Simulation summary

- orthorhombic CaAgAs in Pnma: DFT (r2SCAN) energy separation ΔE to the next valence band 0.39 eV
- tetragonal Cs2Mg2BiSb in P4mm: r2SCAN+rVV10 energy separation ΔE to the next valence band 0.00 eV
- monoclinic SbPO2Cl6 in P21/c: r2SCAN+rVV10 energy separation ΔE to the next valence band 0.00 eV
- orthorhombic LiCaN in Pnma: DFT (r2SCAN) energy separation ΔE to the next valence band 0.03 eV
- rhombohedral CuNO3 (copper(I) nitrate) in R-3c: DFT (r2SCAN) energy separation ΔE to the next valence band 0.00 eV
- tetragonal NbOF3 (niobium oxytrifluoride) in P42/mnm: r2SCAN+rVV10 energy separation ΔE to the next valence band 0.00 eV
- rhombohedral Na2ZrCl6 (sodium zirconium chloride) in R-3: r2SCAN+rVV10 energy separation ΔE to the next valence band 0.15 eV
- rhombohedral LiPb2GaBr6 in R3: r2SCAN+rVV10 energy separation ΔE to the next valence band 0.85 eV
- monoclinic Y4OsCl4 in C2/c: r2SCAN+rVV10 energy separation ΔE to the next valence band 0.02 eV
- monoclinic C12H12CdCl2N2 in C2/c: r2SCAN+rVV10 energy separation ΔE to the next valence band 0.06 eV
- tetragonal CuHg2AlS4 in I-4: DFT (r2SCAN) energy separation ΔE to the next valence band 0.00 eV
- triclinic C10H20O2Si in P-1: r2SCAN+rVV10 energy separation ΔE to the next valence band 0.00 eV
- triclinic C10H5FN2 in P-1: r2SCAN+rVV10 energy separation ΔE to the next valence band 0.19 eV
- monoclinic Li3AgZr2S6 in C2/m: DFT (r2SCAN) energy separation ΔE to the next valence band 0.47 eV
- Na4Tb3BiS8 in R-3m: DFT (r2SCAN) energy separation ΔE to the next valence band 0.43 eV
- monoclinic C3Se2Cl4 in P21/m: r2SCAN+rVV10 energy separation ΔE to the next valence band 0.00 eV